silicon, interstitial Ir atom, charge 0, spin 1/2, about Cs symmetry, nucleus: Si with 4 Si at 2.33 to 2.53 Å and 1 Ir at 2.38 Å, 4.69 Å from the atom with the most spin; PBEsol on HSE06 geometries; ∫(ρ↑ − ρ↓) dV over the atom's Voronoi cell: 0.089 electrons